Simulation summary

DFT (r2SCAN) predicts that an O vacancy near the interface of orthorhombic HfO2(100) on amorphous SiO2 (0.3 Å into the orthorhombic HfO2 from interface 1, at a site bonded to 2 Hf + 1 Si) (remark: one site in one model; the same calculation in HSE06 missed its lab check) has a trap energy above the o-HfO$_{2}$ valence band maximum, +2/0 transition of 2.94 eV, a trap energy above the o-HfO$_{2}$ valence band maximum, 0/-1 transition of 4.18 eV and a trap energy above the o-HfO$_{2}$ valence band maximum, -1/-2 transition of 4.34 eV.
r²SCAN+rVV10 gives Ce-alloyed polar Pca2₁ HfO$_{2}$ with Ce on 6.25% of cation sites (Hf$_{30}$Ce$_{2}$O$_{64}$ SQS (one configuration), (001) film strained biaxially by +3%, collective polarization reversal, o-t-o path) (remark: not checked against measurements; the tetragonal structure is no minimum here, so the path may pass by others) an energy of the switched state referenced to the as-built state, dopants staying on the same sites of 3.4 meV per formula unit and a switched charge density along c divided by two (P$_{s}$) of 39.4 μC cm⁻².